Simulation summary

An O atom (bonded to 3 Ga; 2.92 Å from the defect) at an O vacancy (charge 0; the missing O was bonded to 4 Ga; nearest metals Ga at 2.0 Å, Ga at 2.1 Å, Ga at 2.3 Å, Ga at 2.3 Å and Ga at 3.1 Å) in amorphous-phase Ga<sub>2</sub>O<sub>3</sub> was studied in r2SCAN (remark: not checked against measurements; a learned potential made the glass; with the core hole its sign may differ), where its O 1s binding energy shift in the initial-state approximation, relative to the O mean in the pristine film equals 0.44 eV and its O 1s binding energy shift without final-state effects, relative to the same atom in the absence of the defect equals 0.05 eV.
Co(acac)3 adsorbed on Si-terminated CoSi2(111) precovered with 4.0 CH3 per nm² (1.49 nm² cell, acac: acetylacetonate) was studied in rev-vdW-DF2, where its maximum C–C bond distance in the adsorbate equals 1.51 Å, its internal Co-O bond length of the adsorbate equals 1.89 Å and its internal C-O bond length of the adsorbate equals 1.28 Å.
Sn on Ga's site next to a vacancy of Ga in wurtzite GaN (P63mc) (charge +1, spin 3/2, about Cs symmetry, nucleus: Ga with 4 N at 1.93 to 1.95 Å, 1.93 Å from the atom with the most spin, mean of 2 alike, the lower in isotropic coupling's size of 2 such) was studied in r2SCAN on HSE06 geometries (remark: the ground state is unsure), where its nuclear quadrupole coupling constant (NQCC) of gallium-69 equals 10.6 MHz and its site spin magnetisation (Voronoi-cell integration) equals -0.007 electrons.
Within r2SCAN, an O atom (bonded to 3 In; 3.11 Å from the defect) at interstitial H (charge -1; as H on metal; nearest metals Zn at 1.6 Å, In at 2.3 Å, In at 2.6 Å, Zn at 3.7 Å and Ga at 3.7 Å) in a-InGaZnO (In:Ga:Zn = 3:1:1) (remark: such values missed their lab check; a learned potential made the glass; usually not the lowest form at this charge; includes a lasting rearrangement of the glass) is found to have a ¹⁷O QCC (C_Q) of 4.00 MHz and a η<sub>Q</sub> of 0.82.
Within r2SCAN, ZnO (P63mc) with P on 2.78% of the Zn sites (1.2×10²¹ cm⁻³) (periodic array of neutral dopants, at the undoped r2SCAN lattice, site symmetry m) (remark: not checked against measurements; another form is close in energy, and other methods may prefer it) is found to have a change in Fermi level penetration into the conduction band caused by the spin–orbit interaction (undoped host, rigid-band model, matched electron concentration) of 0.001 eV.
Within r2SCAN on r2SCAN+rVV10 geometries, reacted SiH2I2 (split into H2ISi (on Ge) and I (on Si)) on Si<sub>0.5</sub>Ge<sub>0.5</sub>(100) with Si–OH and Ge–H on every dimer, alternating sides along the dimer row (at a coverage of 0.82/nm²) (remark: one random arrangement of the alloy; other products may be lower) is found to have an adsorbate-induced vacuum level shift relative to the adsorbate-free surface of 0.32 eV.
Interstitial B (B<sub>i</sub>) in alpha-germanium ([defect] = 1×10²⁰ cm⁻³, q = -1, ignoring scattering from mobile carriers) was studied in HSE06 (partly with r2SCAN force constants) + T-matrix and Boltzmann transport (remark: the same calculation in r2SCAN missed its lab check on dopants that give free carriers; rough, as its electronic state depends on the k-points), where its suppression of the phonon thermal conductivity at room temperature equals 53 % and its 300 K thermal resistivity rise due to defects equals 17 m K/kW.
Within LAK on r2SCAN geometries, an O atom (bonded to 3 Ga; 2.46 Å from the defect) at interstitial H (charge -1; as H on metal; nearest metals Ga at 1.5 Å, Ga at 2.6 Å, Ga at 2.8 Å, Ga at 3.1 Å and Zn at 3.1 Å) in a-GaZnO (Ga:Zn = 2:1) (remark: such values missed their lab check; a learned potential made the glass; usually not the lowest form at this charge; includes a lasting rearrangement of the glass) is found to have a ¹⁷O QCC (C_Q) of 5.59 MHz.